Computed values

- SrYAl2Ga2 [Imm2]: PBEsol (remark: doubtful: two programs disagree under PBEsol) mixing energy relative to SrYAl4 and SrYGa4 in the F-43m structure -11.40 meV per atom